DFT results

MgCd$_{3}$Sn$_{2}$O$_{8}$ (R-3m) | PBEsol+D3(BJ) (remark: doubtful: it includes the strain energy of another functional's geometry) | ΔE$_{f}$: -1.57 eV per atom